Simulation summary

Co2Mn3O8 [Pmn21], (010) surface; r²SCAN; E<sub>surf</sub>: 1.1 J/m^2
cubic ZnS; derived from HSE06, and from the study of doping limits (r2SCAN, against HSE06's band edges); energy difference between the n-type and p-type doping limits: 3.61 eV
Cu<sub>2</sub>ZnGeTe<sub>3</sub>S [Cm, No. 8], (0 0 1) surface; r2SCAN+rVV10; E<sub>surf</sub>: 0.5 J/m^2
CuZn<sub>2</sub>AlSe<sub>4</sub> [I-42m, No. 121]; r2SCAN+rVV10; ΔH<sub>f</sub>: -0.8 eV atom⁻¹
BiInTeO<sub>6</sub> [P-31c, No. 163]; HSE; calculated E<sub>g</sub>: 3.3 eV
HfZn [Pm-3m], (210) surface; r²SCAN; workfunction: 4.0 eV
FePt<sub>5</sub>Ga<sub>2</sub> [Cmmm, No. 65]; r²SCAN; density ρ: 16.55 g/cm^3; energy above the convex hull of competing phases: 17 meV per atom; cohesive energy (E<sub>coh</sub>): 5.34 eV atom⁻¹; electronic density of states at the Fermi level N(E<sub>F</sub>): 0.27 per eV per atom
half-Heusler HfCoBi; r²SCAN; average volume per atom: 19 Å3/atom
Sc<sub>6</sub>WO<sub>12</sub> [R-3, No. 148], (0001) surface; band alignment (HSE06, as a correction to r2SCAN); ΔE<sub>c</sub> relative to InP (HSE06): 1.24 eV; HSE06 valence band offset (hole barrier) from InP: 2.20 eV; HSE06 barrier min(Φ<sub>e</sub>, Φ<sub>h</sub>) for injection from InP at the most stable surface: 1.24 eV
MnNi2 [P4/mmm], (113) surface; r²SCAN (remark: on (113), C next to Mn, H to Mn and Ni); CH<sub>4</sub> dissociation barrier starting from the gas-phase molecule at the r2SCAN level: 0.99 eV; activation barrier E<sub>a</sub> for CH<sub>4</sub>(ads) dissociation calculated with the r2SCAN functional: 1.06 eV; DFT-r2SCAN transition-state energy for bond cleavage in CH<sub>4</sub>: 0.99 eV
Y<sub>5</sub>Al<sub>2</sub>O<sub>2</sub> [Imma, No. 74]; GGA-PBEsol; shear modulus G: 33 GPa; Young's modulus: 87 GPa
Lu<sub>2</sub>MgTe<sub>4</sub> [P2/m, No. 10]; the study of doping limits (r2SCAN+rVV10, against HSE06's band edges); E<sub>F</sub> − E<sub>V</sub> at the p-type doping limit: 0.25 eV; E<sub>CBM</sub> − E<sub>pin</sub> for n-type doping: -0.34 eV; larger of the doping-limit offsets E<sub>C</sub> − E<sub>lim</sub>(n) and E<sub>lim</sub>(p) − E<sub>V</sub>: 0.25 eV